undercoordinated Si atom with a dangling bond and bonds to one O and two Si near the dielectric-semiconductor interface in model 2 of the HfO2/SiO2/Si(001) stack, 0.6 Å into the Si from interface 1, the upper (001) face of Si against SiO2 / HISS (remark: one site in one model; shallow levels aren't counted) / stable charge with the Fermi level at the VBM of Si 1 e / stable charge with the Fermi level at the CBM of Si 0.00 e
SiO2 on Si(110), Si dangling bond (backed by three Si, a centre of the Pb family) near the interface, 1.0 Å into the Si from interface 1 / TASK (remark: one site in one model; shallow levels aren't counted) / stable charge with the Fermi level at the VBM of Si 0.00 e / stable charge with the Fermi level at the CBM of Si -1 e
an N vacancy near the interface of Si3N4 on Si(001), 0.2 Å into the amorphous Si3N4 from interface 2, at a site bonded to 3 Si / HSE06 (remark: one site in one model; shallow levels aren't counted; a nearby site is lower; a lower state of another sort isn't counted) / stable charge with the Fermi level at the VBM of Si 3 e / stable charge with the Fermi level at the CBM of Si -1 e